* Fe4 Ga2 Ge1 Sn1 (space group I4/mmm, no. 139): PBEsol net spin moment 0.09 μ_B/atom
* Ni2B (space group Fm-3m), neutral Ni-on-B antisite, 24-atom cell, B-rich: LDA (remark: doubtful: it includes the strain energy of another functional's geometry) ΔEf 3.27 eV
* zircon-type HfSiO4, (110) slab, 9.3 Å film: LDA ionization energy 8.19 eV
* Fe4 Pd5 (space group I4/mmm, no. 139), Mn incorporated on the Fe sublattice (Mn_Fe), 1 in 12: r2SCAN cell parameter a 8.009 Å, unit cell dimension c 3.923 Å, mean dopant-site bond length (CN = 12) 2.717 Å, relative change in mean atomic volume 0.623 %
* Al2 Se5 (space group Cc, no. 9): rev-vdW-DF2 E_f -0.60 eV per atom
* Bi2 Ga1 Y6 (space group P-62m, no. 189): PBEsol electronic density of states near the Fermi level (within about 0.4 eV) 1.385 states/eV per atom
* N6 Sc1 Zr5 (space group C2/m, no. 12), (010) slab, 4.8 Å film: HISS electronic density of states near the Fermi level (within about 0.2 eV) 0.493 states/eV per atom
* orthorhombic AgCNS, Bi incorporated on the S sublattice (Bi_S), 1 in 8: PET-OMat-S (machine-learned potential) substitution energy 2.02 eV
* F6 Mn1 Sr1 (space group R-3m, no. 166), (11-20) slab, 7.1 Å film: HSE06 max. atomic spin moment ms 2.628 μ_B
* Ag4 Cu1, thin (001)-oriented layer, about 11 Å thick ({103} on the underlying tetragonal axes): PBEsol work function φ 4.32 eV
* Au1 In4 Ir1 Sr2 (space group Amm2, no. 38), (010) slab, 4.5 Å film: r2SCAN E_surf 0.89 J m-2
* TaCu3Zn2 (space group P4/mmm), neutral Zn-on-Cu antisite (14-fold site), 24-atom cell: PBEsol electronic density of states near the Fermi level (within about 0.4 eV) 0.387 states/eV per atom
* Cr1 V8 W3 (space group C2/m, no. 12): r2SCAN incompressibility 229 GPa
* Nb1 S2 Se2 Sn2 Te2 (space group Cm, no. 8): rev-vdW-DF2 electronic density of states near the Fermi level (within about 0.4 eV) 0.341 states/eV per atom
* Ge2 Mo1 Si4 Ti2 (space group C222, no. 21), (001) slab, 6.5 Å film: PBEsol E_surf 2.20 J m-2
* Ta1 Ti2 Zn6 (space group P6/mmm, no. 191), Au incorporated on the Zn sublattice (Au_Zn), 1 in 18: HSE12s electronic density of states near the Fermi level (within about 0.4 eV) 0.470 states/eV per atom
* Pt5Au (space group P4/mmm), (110) surface, 9.9 Å film: TM (remark: doubtful: it includes the strain energy of another functional's geometry) E_surf 2.27 J m-2
* Cu1 Ir2 Zr1 (space group P4/mmm, no. 123), neutral C interstitial (C_i), 32-atom cell, from the pure elements: PBEsol (remark: doubtful) ΔEf 0.06 eV
* Ir2Ni8Zn (space group C2/m), (100) surface, 12.2 Å film: HSE06 work function φ 4.55 eV
* Ag1 Ca3 S8 Y3 (space group R-3m, no. 166), neutral vacant Ca site (Va_Ca), 30-atom cell: r2SCAN+rVV10 net spin magnetization integrated over the cell 2 μ_B, max. atomic spin moment ms 0.247 μ_B
* Ga1 Hf2 Zn2 (space group P4/mbm, no. 127): SevenNet-l3i5 (machine-learned potential) average volume per atom 17.5 Å³ per atom
* Ag1 Fe2 S3, thin (001)-oriented layer, about 11 Å thick, with Se for the outermost S: PBEsol (remark: doubtful) work function φ 5.08 eV
* ZnO2 (space group Pa-3), In substituting for Zn, 1 in 16: LDA calculated occupied-unoccupied gap 0.460 eV
* Hf1 O8 Ti2 W1, thin (100)-oriented layer, about 10 Å thick ({100} on the underlying tetragonal axes), with Se for the outermost O: r2SCAN net spin moment 0.19 μ_B/atom
* Cs1 K2 Lu4 O2 P4 Rb1 (space group Amm2, no. 38): MACE-MPA-0 (machine-learned potential) incompressibility 29 GPa
* Ag3 Au12 Cr1 (space group P4/mmm, no. 123), Cd incorporated on the Ag sublattice (Cd_Ag) (site 2 of 2), 1 in 6: mBEEF electronic density of states near the Fermi level (within about 0.4 eV) 0.320 states/eV per atom, spin polarization near the Fermi level 5.79 %, net spin magnetization integrated over the cell 8.919 μ_B, max. atomic spin moment ms 3.935 μ_B
* Mo1 S8 W1 Zr2 (space group Pmm2, no. 25), neutral F interstitial (F_i), 24-atom cell, from the pure elements: rVV10 (remark: doubtful: the cell, or its vacuum, may be too small for this result) ΔEf -1.69 eV
* B12 Zr1 (space group Fm-3m, no. 225), (001) slab, 11.0 Å film: MVS work function φ 5.38 eV
* Bi2 Ga1 La1 (space group P6/mmm, no. 191): r2SCAN+SOC electronic density of states near the Fermi level (within about 0.4 eV) 0.306 states/eV per atom
* Ag1 Al4 Ni3 (space group P4/mmm, no. 123), (110) slab, 10.2 Å film: LDA electronic density of states near the Fermi level (within about 0.2 eV) 0.378 states/eV per atom
* Sc8C2N2Se3S (space group C2/m): PET-OMAD-S (machine-learned potential) polycrystalline transverse sound velocity 4.457 km/s, elastic-constant Debye temperature TD 592.9 K
* Ag2GaBO4 (space group I-4), Zn substituting for Ga, 1 in 5: LDA net spin magnetization integrated over the cell 0.988 μ_B, max. atomic spin moment ms 0.065 μ_B